Task: estimate the r2SCAN+rVV10 result for rock salt AlN with As on 2.08% of the anion sites (fully relaxed Al₄₈N₄₇As supercell).
Answer: effective coordination number (ECN) of Al 5.9, average bond length of Al 2.028 angstrom, effective coordination number (ECN) of N 5.9, average bond length of N 2.026 angstrom, effective coordination number (ECN) of As 6.0 and average bond length of As 2.229 angstrom

Task: estimate the r2SCAN+rVV10 result for Al–Gd co-doped polar o-phase HfO₂ (Pca2_1) with Al on 6.25% and Gd on 6.25% of cation sites, compensated by vacancies on 3.12% of O sites (no applied stress, one SQS realization with cell contents Hf₂₈Al₂Gd₂O₆₂) (remark: the polar phase is strongly distorted).
Answer: effective coordination number (ECN) of Al 4.6, average bond length of Al 1.863 angstrom, effective coordination number (ECN) of Hf 6.5, average bond length of Hf 2.123 angstrom, effective coordination number (ECN) of Gd 7.0 and average bond length of Gd 2.334 angstrom

Task: estimate the r2SCAN+rVV10 result for cubic zinc-blende AlN with 12.5% of the cations substituted by Zn and 12.5% by Sn (no applied stress, one SQS realization with cell contents Al₃₆Zn₆Sn₆N₄₈).
Answer: effective coordination number (ECN) of Al 4.0, average bond length of Al 1.895 angstrom, effective coordination number (ECN) of Sn 4.0, average bond length of Sn 2.047 angstrom, effective coordination number (ECN) of Zn 3.9 and average bond length of Zn 2.028 angstrom

Task: estimate the r2SCAN+rVV10 result for cubic zinc-blende AlN with 2.08% of the cations substituted by Li and 4.17% by Ti (no applied stress, one SQS realization with cell contents Al₄₅Ti₂LiN₄₈).
Answer: effective coordination number (ECN) of Al 4.0, average bond length of Al 1.890 angstrom, effective coordination number (ECN) of Li 4.0, average bond length of Li 2.031 angstrom, effective coordination number (ECN) of Ti 4.0 and average bond length of Ti 1.915 angstrom

Q: What does r2SCAN+rVV10 give for zinc blende AlN with C on 2.08% of the anion sites and O on 2.08% of the anion sites (fully relaxed Al₄₈CN₄₆O supercell)?
A: The effective coordination number (ECN) of Al is 4.0, the average bond length of Al is 1.892 angstrom, the effective coordination number (ECN) of N is 4.0, the average bond length of N is 1.891 angstrom, the effective coordination number (ECN) of C is 4.0 and the average bond length of C is 1.891 angstrom.

Task: estimate the r2SCAN+rVV10 result for cubic (B1) Al₀.₇₅Sc₀.₂₅N with 4.17% cation-site Ca and 4.17% anion-site O substitution (no applied stress, one SQS realization with cell contents Al₃₄Sc₁₂Ca₂N₄₆O₂).
Answer: effective coordination number (ECN) of Al 5.8, average bond length of Al 2.061 angstrom, effective coordination number (ECN) of Sc 5.9, average bond length of Sc 2.158 angstrom, effective coordination number (ECN) of Ca 5.9 and average bond length of Ca 2.227 angstrom

Q: What does r2SCAN+rVV10 give for orthorhombic antipolar HfO₂ (space group No. 61, Pbca) containing aluminum on 12.5% and tungsten on 6.25% of its cation sites (no applied stress, one SQS realization with cell contents Hf₂₆Al₄W₂O₆₄)?
A: The effective coordination number (ECN) of Al is 5.2, the average bond length of Al is 1.957 angstrom, the effective coordination number (ECN) of Hf is 6.8, the average bond length of Hf is 2.126 angstrom, the effective coordination number (ECN) of W is 6.1 and the average bond length of W is 1.953 angstrom.

Task: estimate the r2SCAN+rVV10 result for cubic (B1) Al₀.₆₇Sc₀.₃₃N with 8.33% cation-site Si and 8.33% anion-site C substitution (no applied stress, one SQS realization with cell contents Al₂₈Sc₁₆Si₄C₄N₄₄).
Answer: effective coordination number (ECN) of Al 5.7, average bond length of Al 2.062 angstrom, effective coordination number (ECN) of Sc 5.8, average bond length of Sc 2.176 angstrom, effective coordination number (ECN) of Si 4.4 and average bond length of Si 1.891 angstrom

Task: estimate the r2SCAN+rVV10 result for AlN (wurtzite), Li content 8.33% and Ta content 8.33% of cation sites (no applied stress, one SQS realization with cell contents Al₄₀Li₄Ta₄N₄₈).
Answer: effective coordination number (ECN) of Al 3.9

Task: estimate the r2SCAN+rVV10 result for AlN in the NaCl (B1) structure containing 8.33% gallium and 8.33% lutetium on the metal sites (no applied stress, one SQS realization with cell contents Al₄₀Ga₄Lu₄N₄₈).
Answer: effective coordination number (ECN) of Al 5.9, average bond length of Al 2.041 angstrom, effective coordination number (ECN) of Lu 6.0, average bond length of Lu 2.198 angstrom, effective coordination number (ECN) of Ga 5.8 and average bond length of Ga 2.080 angstrom

Task: estimate the r2SCAN+rVV10 result for rock salt Al0.75Sc0.25N with P on 2.08% of the anion sites (stress-free, one quasi-random Al36Sc12PN47 cell).
Answer: effective coordination number (ECN) of Al 5.8, average bond length of Al 2.059 angstrom, effective coordination number (ECN) of Sc 5.9, average bond length of Sc 2.164 angstrom, effective coordination number (ECN) of N 5.8 and average bond length of N 2.079 angstrom

Q: What does r2SCAN+rVV10 give for non-polar orthorhombic (Pbcn) HfO2 with Al on 9.38% of the cation sites and P on 9.38% of the cation sites (stress-free, one quasi-random Hf26Al3P3O64 cell)?
A: The effective coordination number (ECN) of Al is 4.7, the average bond length of Al is 1.876 angstrom, the effective coordination number (ECN) of Hf is 5.9, the average bond length of Hf is 2.086 angstrom, the effective coordination number (ECN) of P is 5.5 and the average bond length of P is 1.704 angstrom.

Task: estimate the r2SCAN+rVV10 result for aluminum- and tungsten-codoped HfO₂, space group Pbcn (No. 60), cation-site fractions 6.25% Al and 3.12% W (no applied stress, one SQS realization with cell contents Hf₂₉Al₂WO₆₄).
Answer: effective coordination number (ECN) of Al 5.9, average bond length of Al 1.955 angstrom, effective coordination number (ECN) of Hf 5.8, average bond length of Hf 2.077 angstrom, effective coordination number (ECN) of W 5.7 and average bond length of W 1.909 angstrom

Q: What does r2SCAN+rVV10 give for antipolar ZrO₂ (Pbca) with Al at 12.5% of cation sites and 3.12% of O sites left vacant for charge compensation, dopants filling neighbouring cation planes sequentially, planes normal to c of the polar phase (fully relaxed Zr₂₈Al₄O₆₂ supercell)?
A: The effective coordination number (ECN) of Al is 5.2, the average bond length of Al is 1.917 angstrom, the effective coordination number (ECN) of Zr is 6.7, the average bond length of Zr is 2.140 angstrom, the effective coordination number (ECN) of O is 3.3 and the average bond length of O is 2.104 angstrom.